Computed values

compound; space group; functional; theoretical band gap [eV]
LaAgSbF; P4/nmm; AM05; 0.00